Crystal  Case  Theory  Remark  Result
the fcc Ir(111) / C11b WSi2(110) junction  listed from the bottom up, matched at 3:1 surface cells, strained by up to 2.3%, close-packed rows parallel  r2SCAN  an idealized interface  net Bader charge per area of the lower Ir -7.3 e/nm²; net Bader charge per area of the upper WSi2 7.3 e/nm²
fcc Ir(111)/TaN(111)/fcc Ir(111) junction with 7 atomic layers of N-terminated rock-salt TaN  stacking sequence from the bottom, 4:3:4 surface-cell match, coherency strain at most 0.7%, relative azimuthal rotation of close-packed rows between neighbours 30° then 30°, twin relationship between the leads  r2SCAN  an idealized interface; a lower structure may exist  net Bader charge per area of the lower Ir 1.1 e/nm²; net Bader charge per area of the TaN -2.2 e/nm²; net Bader charge per area of the upper Ir 1.1 e/nm²
fcc Ir(111) / Pd3Si-terminated Fe2P-type Pd2Si(0001) junction  layers listed bottom to top, 16:3 commensurate supercell, up to 1.5% strain, close-packed directions misaligned by 21° between successive crystals  r2SCAN  an idealized interface  net Bader charge per area of the lower Ir -3.0 e/nm²; net Bader charge per area of the upper Pd2Si 3.0 e/nm²
the fcc Ir(111) / 4 atomic planes of CsCl-type NiAl(110) / fcc Ir(111) junction  listed from the bottom up, matched at 13:7:13 surface cells, strained by up to 1.8%, close-packed rows parallel, the two leads twinned  r2SCAN  an idealized interface  net Bader charge per area of the lower Ir -7.7 e/nm²; net Bader charge per area of the NiAl 15.5 e/nm²; net Bader charge per area of the upper Ir -7.7 e/nm²
fcc Ir(111) / 1 atomic plane of bcc W(110) / fcc Ir(111) junction  stacking sequence from the bottom, 15:14:15 surface-cell match, coherency strain at most 1.8%, relative azimuthal rotation of close-packed rows between neighbours 11° then 11°, twin relationship between the leads  r2SCAN  an idealized interface; a layer is distorted or partly rebuilt  net Bader charge per area of the lower Ir -5.9 e/nm²; net Bader charge per area of the W 11.7 e/nm²; net Bader charge per area of the upper Ir -5.9 e/nm²